First-principles data

With r2SCAN meta-GGA, we obtain for an O atom (bonded to 2 Ga and 2 Zn; to 2 Ga and 1 Zn without the defect; 3.19 Å from the defect) at an O vacancy (charge 0; the missing O was bonded to 1 In and 2 Ga; nearest metals Ga at 1.6 Å, In at 1.7 Å, Ga at 2.5 Å, Zn at 3.0 Å and Ga at 3.5 Å) in amorphous InGaZnO4 of low density (5.53 g/cm³) (remark: not checked against measurements; a learned potential made the glass; with the core hole its sign may differ) an initial-state contribution to the O 1s binding energy shift from the average over O atoms in the defect-free film of 0.16 eV and an initial-state O 1s core-level binding energy shift relative to the same atom in the defect-free structure of -0.14 eV.